First-principles data

Task: estimate the DFT (r2SCAN) result for Ga4AuIr3Ca2 (P-4m2, tetragonal).
Answer: 11 component of the elastic stiffness tensor in Voigt notation 154 GPa, 12 component of the elastic stiffness tensor in Voigt notation 90.5 GPa, 13 component of the elastic stiffness tensor in Voigt notation 116 GPa, 33 component of the elastic stiffness tensor in Voigt notation 181 GPa, 44 component of the elastic stiffness tensor in Voigt notation 37.6 GPa and 66 component of the elastic stiffness tensor in Voigt notation 43.2 GPa

Task: estimate the DFT (r2SCAN) result for AuRuNb (Cmcm, orthorhombic).
Answer: calculated bandgap energy 0.00 eV

Q: What does DFT (r2SCAN) give for IrCo5 (C2/m, monoclinic)?
A: The mean net atomic charge of Co from Bader analysis is 0.16 e and the mean net atomic charge of Ir from Bader analysis is -0.78 e.

Task: estimate the DFT (r2SCAN) result for In6La5Ca (Cmmm, orthorhombic).
Answer: imaginary dielectric function ε_2 (interband only) at 0.5 eV 20, imaginary dielectric function ε_2 (interband only) at 0.75 eV 30, imaginary dielectric function ε_2 (interband only) at 1 eV 42, imaginary dielectric function ε_2 (interband only) at 1.25 eV 36, imaginary dielectric function ε_2 (interband only) at 1.5 eV 34 and imaginary dielectric function ε_2 (interband only) at 2 eV 24

Q: What does DFT (r2SCAN) give for Mg2IrGe (P63/mmc)?
A: The Fermi-level DOS including spin-orbit effects is 0.28 per eV per atom.

Q: What does r²SCAN+U give for PtFeCa2O6 (P2_1/c, monoclinic)?
A: The absolute value of the spin moment μ_S at the Fe site (SOC included) is 3.90 μB and the absolute value of the spin moment μ_S at the Pt site (SOC included) is 0.02 μB.

Task: estimate the DFT (r2SCAN) result for AuCu2Pt (Cmmm, orthorhombic).
Answer: σ_abs/V for a small spherical nanoparticle in water at λ = 400–700 nm 19 μm²/μm³ and σ_abs/V for a small spherical nanoparticle in water at λ = 700–1350 nm 4.6 μm²/μm³

Task: estimate the r²SCAN+U result for K2Sr3Mn2(P2O7)3 (P21).
Answer: average electron effective mass 0.56 m_0